crystal, space group, system, functional, result
Ga₂CdO₄, Ama2, "Cl(O) defect (site 1 of 3), 1 in 24", r2SCAN, lattice constant a 8.490 Å; lattice constant b 8.592 Å; lattice constant c 5.332 Å; mean distance from the doped site to its 2 nearest neighbours 2.364 Å; change in volume per atom 4.614 %
AgRuZrSc, P4mm, -, PBEsol, volume 18 Å³ per atom
Ni2Sn3, -, "(0001) film, about 11 Å thick, with Pd for the outermost Ni", r2SCAN, calculated band gap 0.0 eV
CaGeO₃ perovskite, Pnma, "(100) surface, 5.3 Å film", r2SCAN, electron affinity 2.4 eV
In₂Cd₃O₆, R3m, "Ga(In) defect (5-fold site), 1 in 6", r2SCAN, lattice constant a 3.510 Å; lattice constant c 45.17 Å; mean distance from the doped site to its 5 nearest neighbours 1.931 Å; change in volume per atom -2.440 %
Al₂RhIr, Fm3̄m, "(110) surface, 8.4 Å film", r2SCAN, surface energy 2.1 J/m²
vacancy-ordered double perovskite Cs2TeCl6, Fm-3m, "(111) surface, 6.0 Å film", r2SCAN, ionization potential 6.2 eV
W₄NbS₁₀, Cm, "neutral Va(S) defect (site 6 of 10), 30-atom cell, from the pure elements", rVV10, defect formation energy 3.1 eV
Fr2VOF5, I4mm, -, r2SCAN, lattice constant a 6.409 Å; lattice constant c 9.421 Å
SnAg₂CaS₄, I4̄2m, "(100) surface, 15.3 Å film", r2SCAN, surface energy 0.7 J/m²
Sn₃HfS₅Se₃, Pm, "2D sheet, 2 layers", HSE06+D3, mean distance to the nearest neighbour 2.570 Å; height between the outermost atoms 9.456 Å; mean spacing of the layers 6.262 Å
ScBaP, P4/nmm, -, PET-MAD-S 1.6 (machine-learned potential), energy of formation -1.1 eV per atom